DFT results

## a (001) superlattice of perovskite SrTiO3 and BaTiO3, 3 and 1 cation planes in turn, stress-free, space group Cm
r2SCAN+rVV10 results
remark: not checked against measurements; its symmetry isn't settled
O weight at the valence band maximum (VBM): 0.99
normalized projection of the CBM onto Ti atoms: 0.93
normalized projection of the CBM onto O atoms: 0.05

## clean ruthenium (0001) surface, H2O adsorbed on a full inhibitor layer of trimethoxy(propyl)silane (bound by Si(nPr)(OMe)3 → SiC6H15O3* + ½ H2; 1.9 per nm²), 1.57 nm² supercell
optB88-vdW//r2SCAN+rVV10 results
remark: r2SCAN+rVV10 missed its lab check on layers' densities and losses
molecular E_ads, negative for exothermic adsorption: -0.29 eV

## cuprite Cu₂O, pair made of a substitutional Cl impurity at the O site and an O vacancy defect, net charge -1 e
r²SCAN results
remark: such values missed their lab check
O 1s binding energy shift relative to defect-free bulk in the initial-state approximation (single atom 3.6 Å from the defect centre): -0.29 eV
O 1s binding energy shift relative to defect-free bulk in the initial-state approximation (single atom 3.8 Å from the defect centre): -0.76 eV
O 1s binding energy shift relative to defect-free bulk in the initial-state approximation (single atom 4.5 Å from the defect centre): -0.67 eV
O 1s binding energy shift relative to defect-free bulk in the initial-state approximation (single atom 6.0 Å from the defect centre): -0.80 eV

## gas-phase reaction Zr(NHtBu)(NMe2)3 → Zr(NMe2)3 + NHtBu
ωB97M(2)//PBE0-D3(BJ) results
remark: not checked against measurements
BDE at 298 K: 402.9 kJ/mol

## HfO₂ (polar orthorhombic Pca2₁) doped with Mg on 6.25% of the cation sublattice and charge-balanced by vacancies on 3.12% of O sites, (111) film, 0% epitaxial strain, one Hf₃₀Mg₂O₆₂ SQS supercell
r2SCAN+rVV10 results
density ρ: 10.032 g/cm3
ω_eff of the polar phonons: 306 cm-1

## Nb₃Si (space group #82), r2SCAN lattice parameters and atomic positions
LAK + Boltzmann transport with a constant mean free path results
remark: the same calculation in r2SCAN missed its lab check
apparent Hall density at T = 295 K based on the magnitude of the average R_H: 26.3 ×10²² cm⁻³
Hall mobility μ_H at 295 K per nanometer of mean free path: 0.0667 cm² V⁻¹ s⁻¹

## a-MoO₃ with 4.1 OH/nm² (Mo native oxide model), reaction O-H* + Ru(C6H6)(chd) → O-Ru(chd)(C6H6·H)* (Ru(C6H6)(chd) = (benzene)(1,3-cyclohexadiene)ruthenium), 1.46 nm² supercell
optB88-vdW//r2SCAN+rVV10 results
remark: r2SCAN+rVV10 missed its lab check on barriers; a lower path may exist; from a constrained structure, not a true saddle; its electronic state is in doubt; one patch of a glass that a learned potential made
activation barrier from the adsorbed state: 2.31 eV
transition-state level, with the zero of energy at the separated reactants: 0.39 eV

## self-trapped-hole peroxide state (q = +2) in a-In-Ga-Zn-O with In:Ga:Zn = 1:3:2, on atoms at most a few Å from an O site at the VB maximum, starting bond distances to Ga/Zn/Zn = 1.82/1.91/2.07 Å, E_C − E_F = 0, ref. perfect film
HSE results
remark: a learned potential made the glass; not checked against measurements, and a related check on crystals missed; one site in one model
ΔE_f (charge +2): 4.24 eV

## HfSiO₄ (amorphous), one Ne atom
transition-state theory on rev-vdW-DF2 on r2SCAN+rVV10 geometries results
remark: not checked against measurements; a learned potential made the glass; uncertain by an order of magnitude or more; a real film may be far more permeable; in some cells the top is approximate, as no saddle converged
log10 permeability in mol/(m s Pa) at 25 °C (dilute-gas limit, median of 5 cells): -30.3
log10 permeability in mol/(m s Pa) at 200 °C (dilute-gas limit, median of 5 cells): -24.2
log10 permeability in mol/(m s Pa) at 400 °C (dilute-gas limit, median of 5 cells): -21.2
log10 permeability in mol/(m s Pa) at 900 °C (dilute-gas limit, median of 5 cells): -18.0

## AlH₂F on the Al/Ni-terminated (110) surface of NiAl
rev-vdW-DF2 results
ΔE_ZPE,ads: 0.05 eV
net atoms-in-molecules (AIM) charge of the adsorbate: -0.05 e
adsorption-induced work function change at a coverage of one adsorbate per 0.94 nm²: 0.13 eV
harmonic ν_max of the adsorbate: 1905 cm-1

## rutile TiO2 with 2 Y for Ti and 1 O vacancy in 8 formula units, lowest arrangement found, (110) film at +2% biaxial strain, space group Imm2, the ideal rutile cell's axes a ≤ b
LDA results
remark: the same calculation in PBEsol on the r2SCAN+rVV10 structure missed its lab check; for one orientation of the dopants
ion-clamped dielectric constant in the a direction: 5.56
high-frequency dielectric constant along b: 5.56
optical permittivity ε_∞ along c: 6.13

## SiH(NMe2)3 adsorbed on α-quartz SiO2(0001) with 9.7 geminal silanols per nm², intact molecule, surface coverage 0.70 nm^-2
ωB97M-V//r2SCAN+rVV10 results
remark: the same calculation in r2SCAN+rVV10 missed its lab check
adsorbate binding energy E_b (more negative = stronger binding): -0.78 eV

## RuCp2 adsorbed on bare TiN(100), intact molecule, surface coverage 0.86 nm^-2
RPA@PBEsol//r2SCAN+rVV10 results
remark: not checked against measurements
adsorbate binding energy E_b (more negative = stronger binding): -0.57 eV

## H at an interstitial site in amorphous In-Zn oxide (In:Zn = 2:1 at. ratio), 168-atom cell, configuration 7, Fermi energy at the conduction band edge, ½H₂ reference
HSE06 (relaxed in HSE06) results
remark: a learned potential made the glass; the activation energy is too high, to judge by measurements
sum of the lowest formation energy and the long-range migration barrier, charge +1: -0.04 eV

## Br/Ir(111) with 15.7 Br atoms nm⁻² adsorbed on the originally clean surface, reaction Br(g) → Br(surface), 0.76 nm² surface cell
RPBE//r2SCAN+rVV10 results
remark: r2SCAN+rVV10 missed its lab check; a rebuilt layer, which a real surface needn't reach
integral reaction energy at this coverage, averaged from zero coverage: -1.55 eV

## gas-phase reaction InH2(NiPr2) → InH + HNiPr2
PBE0-D3(BJ) results
remark: not checked against measurements
reaction enthalpy ΔH_r at T = 298 K: 15.1 kJ/mol
reaction entropy at 298 K and 1 bar: 149 J/(mol K)